## Sc4RuAg3 in P4/mmm, (1 1 0)-oriented surface, 11.5 Å thick
DFT-HSE06 results
remark: doubtful: it includes the strain energy of another functional's geometry
surface energy σ: 1.41 J/m^2

## Pd2AgSn4 in R-3m, Ga_Sn (10-fold site), site fraction 1/16
optPBE-vdW results
N(E) within ~0.4 eV of E_F: 0.395 states/eV per atom

## MgCrAlO4 spinel in Imma
PET-OMat-S (machine-learned potential) results
remark: doubtful: it relaxed to a cell whose proportions differ from the given one's by over 8%
bulk modulus B: 158 GPa

## BaIrGa6 in P4/mmm, La_Ba, site fraction 1/4
DFT-HSE06 results
energy of substitution: -0.98 eV

## PdCuAl2 in Fm-3m, (1 1 0)-oriented surface, 10.6 Å thick
DFT-PBEsol results
surface energy σ: 1.29 J/m^2

## SrGe2O5 in P-1
DFT (LDA) results
electron effective mass: 0.33 mₑ

## Ta3MoSi2 in Fmm2, (1 1 0)-oriented surface, 4.3 Å thick
r2SCAN+SOC results
remark: doubtful: it includes the strain energy of another functional's geometry
surface energy σ: 2.41 J/m^2

## Hf2CN in P4/nmm, (1 0 0)-oriented surface, 4.8 Å thick
HSE03+SOC results
N(E) within ~0.2 eV of E_F: 0.395 states/eV per atom